According to r2SCAN+rVV10, a free-standing (201) film of 7 cation layers cut from antipolar orthorhombic (Pbca) HfO2 (indexed on a 10.0 × 5.2 × 5.0 Å cell, bare) (remark: not checked against measurements) has a mean bond length of O bound to 2 cations (at the surface) of 2.04 Å, a mean Bader charge of O bound to 2 cations (at the surface) of -1.32 e, a mean bond length of O bound to 3 cations (at the surface) of 2.12 Å and a mean Bader charge of O bound to 3 cations (at the surface) of -1.31 e.